Calculated properties

4H-SiC (P63mc) with In on 6.25% of the C sites (3.0×10²¹ cm⁻³), periodic array of neutral dopants, site beside 4 Si (hexagonal), at the undoped r2SCAN lattice, site symmetry 3m, no spin-orbit coupling by TASK on r²SCAN geometries (remark: not checked against measurements; another form is close in energy, and other methods may prefer it) -> computed mean energy of the lowest minority-spin impurity band in the gap (above the valence band edge) 0.40 eV, computed bottom of the lowest minority-spin impurity band in the gap (above the valence band edge) -0.04 eV, computed top of the lowest minority-spin impurity band in the gap (above the valence band edge) 0.77 eV, electron occupation of the lowest spin-down (minority) impurity band in the gap 100 %, share on In of the lowest minority-spin impurity band in the gap 18 %, proportion of the lowest in-gap impurity band localised on the neighbours of In (minority spin) 28 %
GaN:Ge (P63mc, [Ge] = 1.2×10²¹ cm⁻³, 2.78% of N sites), periodic neutral impurities, r2SCAN lattice of the undoped host, spin-orbit coupling neglected by HSE06 on r²SCAN geometries (remark: not checked against measurements) -> computed mean energy of the lowest minority-spin impurity band in the gap (above the valence band edge) 1.05 eV, computed bottom of the lowest minority-spin impurity band in the gap (above the valence band edge) 0.98 eV, computed top of the lowest minority-spin impurity band in the gap (above the valence band edge) 1.08 eV, electron occupation of the lowest spin-down (minority) impurity band in the gap 100 %, share on Ge of the lowest minority-spin impurity band in the gap 30 %, proportion of the lowest in-gap impurity band localised on the neighbours of Ge (minority spin) 25 %